| Crystal | Symmetry | Functional | Remark | Result |
|---|---|---|---|---|
| SrAg2 | Imma, orthorhombic | r²SCAN+rVV10 | - | elongation of the equilibrium shape 1.05; flatness of the equilibrium shape 1.15; share of the equilibrium shape on its main form of face 40 %; mean surface energy of the equilibrium shape 0.816 J/m²; formation energy of a 5 nm particle -0.101 eV per atom; sphericity of the equilibrium shape 0.94 |
| Ca5Bi3O | I4/mcm, tetragonal | r²SCAN+rVV10 | - | elongation of the equilibrium shape 1.07; flatness of the equilibrium shape 1; share of the equilibrium shape on its main form of face 24 %; mean surface energy of the equilibrium shape 0.75 J/m²; formation energy of a 5 nm particle -1.390 eV per atom; sphericity of the equilibrium shape 0.96 |
| Ba2PaP3 | C2/m, monoclinic | r2SCAN meta-GGA | - | elongation of the equilibrium shape 1.03; flatness of the equilibrium shape 1.02; share of the equilibrium shape on its main form of face 66 %; mean surface energy of the equilibrium shape 0.51 J/m²; formation energy of a 5 nm particle -1.235 eV per atom; sphericity of the equilibrium shape 0.81 |
| BiTa3O9 | P21/m, monoclinic | r2SCAN meta-GGA | - | elongation of the equilibrium shape 1.03; flatness of the equilibrium shape 1.29; share of the equilibrium shape on its main form of face 32 %; mean surface energy of the equilibrium shape 0.92 J/m²; formation energy of a 5 nm particle -2.679 eV per atom; sphericity of the equilibrium shape 0.89 |
| NdNiO3 | Pnma, orthorhombic | r2SCAN meta-GGA | - | elongation of the equilibrium shape 1.05; flatness of the equilibrium shape 1.019; share of the equilibrium shape on its main form of face 67 %; mean surface energy of the equilibrium shape 1.42 J/m²; formation energy of a 5 nm particle -2.323 eV per atom; sphericity of the equilibrium shape 0.92 |
| PrPd2PtB | P4mm, tetragonal | r2SCAN meta-GGA | - | elongation of the equilibrium shape 1; flatness of the equilibrium shape 1.046; mean surface energy of the equilibrium shape 1.27 J/m²; formation energy of a 5 nm particle -0.604 eV per atom; sphericity of the equilibrium shape 0.93 |
| Sc2AuAl3 | Pmm2 | r²SCAN+rVV10 | - | elongation of the equilibrium shape 1.02; flatness of the equilibrium shape 1.19; share of the equilibrium shape on its main form of face 40 %; mean surface energy of the equilibrium shape 1.585 J/m²; formation energy of a 5 nm particle -0.402 eV per atom; sphericity of the equilibrium shape 0.95 |
| Zr3AlN | Cmcm | r2SCAN meta-GGA | - | elongation of the equilibrium shape 1.01; flatness of the equilibrium shape 1.05; share of the equilibrium shape on its main form of face 28.8 %; mean surface energy of the equilibrium shape 1.98 J/m²; formation energy of a 5 nm particle -0.822 eV per atom; sphericity of the equilibrium shape 0.95 |
| Hf6N5 | C2/m, monoclinic | r²SCAN+rVV10 | - | elongation of the equilibrium shape 1.01; flatness of the equilibrium shape 1.01; share of the equilibrium shape on its main form of face 63 %; mean surface energy of the equilibrium shape 1.99 J/m²; formation energy of a 5 nm particle -1.596 eV per atom; sphericity of the equilibrium shape 0.83 |
| Cr2Co21B6 | Fm-3m, cubic | r2SCAN meta-GGA | - | elongation of the equilibrium shape 1; flatness of the equilibrium shape 1; mean surface energy of the equilibrium shape 2.63 J/m²; formation energy of a 5 nm particle 0.117 eV per atom; sphericity of the equilibrium shape 0.98 |
| DyCuGe | P63mc | r2SCAN meta-GGA | - | elongation of the equilibrium shape 1; flatness of the equilibrium shape 1.18; mean surface energy of the equilibrium shape 1.41 J/m²; formation energy of a 5 nm particle -0.564 eV per atom; sphericity of the equilibrium shape 0.94 |
| BiScO4 | P2/c, monoclinic | r2SCAN meta-GGA | - | elongation of the equilibrium shape 1.01; flatness of the equilibrium shape 1.14; share of the equilibrium shape on its main form of face 26 %; mean surface energy of the equilibrium shape 1.086 J/m²; formation energy of a 5 nm particle -2.027 eV per atom; sphericity of the equilibrium shape 0.93 |
| MgZr3Zn4 | I4/mmm | r2SCAN meta-GGA | - | elongation of the equilibrium shape 1; flatness of the equilibrium shape 1.04; mean surface energy of the equilibrium shape 1.67 J/m²; formation energy of a 5 nm particle -0.058 eV per atom; sphericity of the equilibrium shape 0.97 |
| Sc2NiAl4Si2 | I4/mmm, tetragonal | r²SCAN+rVV10 | - | elongation of the equilibrium shape 1; flatness of the equilibrium shape 1.02; mean surface energy of the equilibrium shape 1.48 J/m²; formation energy of a 5 nm particle -0.408 eV per atom; sphericity of the equilibrium shape 0.95 |
| Li3Ba2MgSb4 | P-4m2, tetragonal | r²SCAN+rVV10 | - | elongation of the equilibrium shape 1.1; flatness of the equilibrium shape 1; share of the equilibrium shape on its main form of face 26 %; mean surface energy of the equilibrium shape 0.72 J/m²; formation energy of a 5 nm particle -0.831 eV per atom; sphericity of the equilibrium shape 0.96 |
| PbSb2O6-type SrSb2O6 | P-31m | r2SCAN meta-GGA | - | elongation of the equilibrium shape 1; flatness of the equilibrium shape 1.31; share of the equilibrium shape on its main form of face 87 %; mean surface energy of the equilibrium shape 0.99 J/m²; formation energy of a 5 nm particle -1.961 eV per atom; sphericity of the equilibrium shape 0.90 |
| LiCrTiO4 (lithium chromium titanate) | Imma, orthorhombic | r2SCAN meta-GGA | - | elongation of the equilibrium shape 1.027; flatness of the equilibrium shape 1.11; share of the equilibrium shape on its main form of face 43 %; mean surface energy of the equilibrium shape 1.31 J/m²; formation energy of a 5 nm particle -2.708 eV per atom |
| Fe7Ge3 | C2/m, monoclinic | r²SCAN+rVV10 | - | elongation of the equilibrium shape 1.03; flatness of the equilibrium shape 1.104; share of the equilibrium shape on its main form of face 32 %; mean surface energy of the equilibrium shape 1.75 J/m²; formation energy of a 5 nm particle 0.147 eV per atom; sphericity of the equilibrium shape 0.93 |
| Sc8As3Se4 | C2/m, monoclinic | r2SCAN meta-GGA | - | elongation of the equilibrium shape 1.04; flatness of the equilibrium shape 1.033; mean surface energy of the equilibrium shape 0.65 J/m²; formation energy of a 5 nm particle -1.483 eV per atom; sphericity of the equilibrium shape 0.81 |
| YCu4Zn2 | I4/mmm | r²SCAN+rVV10 | - | elongation of the equilibrium shape 1; flatness of the equilibrium shape 1; share of the equilibrium shape on its main form of face 26 %; mean surface energy of the equilibrium shape 1.686 J/m²; formation energy of a 5 nm particle -0.046 eV per atom; sphericity of the equilibrium shape 0.98 |
| Ca7Tl3N2 | Cmmm, orthorhombic | r2SCAN meta-GGA | - | elongation of the equilibrium shape 1.03; flatness of the equilibrium shape 1.005; share of the equilibrium shape on its main form of face 25 %; mean surface energy of the equilibrium shape 0.79 J/m²; formation energy of a 5 nm particle -0.600 eV per atom; sphericity of the equilibrium shape 0.92 |
| LaIr3Ge2 | P6/mmm, hexagonal | r²SCAN+rVV10 | - | elongation of the equilibrium shape 1; flatness of the equilibrium shape 1.06; share of the equilibrium shape on its main form of face 44 %; mean surface energy of the equilibrium shape 1.716 J/m²; formation energy of a 5 nm particle -0.482 eV per atom; sphericity of the equilibrium shape 0.95 |
| DyCrSe3 | Pnma, orthorhombic | r²SCAN+rVV10 | - | elongation of the equilibrium shape 1.12; flatness of the equilibrium shape 1.38; share of the equilibrium shape on its main form of face 20 %; mean surface energy of the equilibrium shape 0.73 J/m²; formation energy of a 5 nm particle -1.360 eV per atom; sphericity of the equilibrium shape 0.90 |
| BaCuSb | P63/mmc, hexagonal | r²SCAN+rVV10 | - | elongation of the equilibrium shape 1.07; flatness of the equilibrium shape 1; share of the equilibrium shape on its main form of face 40 %; mean surface energy of the equilibrium shape 0.778 J/m²; formation energy of a 5 nm particle -0.662 eV per atom; sphericity of the equilibrium shape 0.95 |
| ordered ScSe0.2S0.8 | R-3m, rhombohedral | r2SCAN meta-GGA | - | elongation of the equilibrium shape 1; flatness of the equilibrium shape 1; share of the equilibrium shape on its main form of face 100 %; mean surface energy of the equilibrium shape 0.597 J/m²; formation energy of a 5 nm particle -1.947 eV per atom; sphericity of the equilibrium shape 0.81 |
| tetragonal tungsten bronze Ba3Ta5O15 | - | r2SCAN meta-GGA | with most of the surface rearranged | elongation of the equilibrium shape 1; flatness of the equilibrium shape 1.196; mean surface energy of the equilibrium shape 1.14 J/m²; formation energy of a 5 nm particle -3.135 eV per atom; sphericity of the equilibrium shape 0.91 |
| Mg5Pd3 | I4/mcm, tetragonal | r²SCAN+rVV10 | - | elongation of the equilibrium shape 1; flatness of the equilibrium shape 1.12; share of the equilibrium shape on its main form of face 32 %; mean surface energy of the equilibrium shape 1.176 J/m²; formation energy of a 5 nm particle -0.348 eV per atom; sphericity of the equilibrium shape 0.97 |
| ZrP4O12 | Pbcn, orthorhombic | r2SCAN meta-GGA | - | elongation of the equilibrium shape 1.107; flatness of the equilibrium shape 1.19; mean surface energy of the equilibrium shape 0.78 J/m²; formation energy of a 5 nm particle -2.466 eV per atom |
| orthorhombic CaTiO3 | Pnma | r2SCAN meta-GGA | - | elongation of the equilibrium shape 1; flatness of the equilibrium shape 1; share of the equilibrium shape on its main form of face 46 %; mean surface energy of the equilibrium shape 1.18 J/m²; formation energy of a 5 nm particle -3.342 eV per atom; sphericity of the equilibrium shape 0.94 |
| RuSn2 | I4/mcm, tetragonal | r2SCAN meta-GGA | - | elongation of the equilibrium shape 1.03; flatness of the equilibrium shape 1; share of the equilibrium shape on its main form of face 34 %; mean surface energy of the equilibrium shape 0.99 J/m²; formation energy of a 5 nm particle 0.062 eV per atom; sphericity of the equilibrium shape 0.94 |
| CaReB4 | Cmmm | r2SCAN meta-GGA | - | elongation of the equilibrium shape 1.07; flatness of the equilibrium shape 1.066; share of the equilibrium shape on its main form of face 45 %; mean surface energy of the equilibrium shape 2.25 J/m²; formation energy of a 5 nm particle -0.254 eV per atom; sphericity of the equilibrium shape 0.94 |
| YAgCd2 | Cmcm, orthorhombic | r²SCAN+rVV10 | - | elongation of the equilibrium shape 1.06; flatness of the equilibrium shape 1.06; share of the equilibrium shape on its main form of face 25 %; mean surface energy of the equilibrium shape 1.17 J/m²; formation energy of a 5 nm particle -0.098 eV per atom; sphericity of the equilibrium shape 0.96 |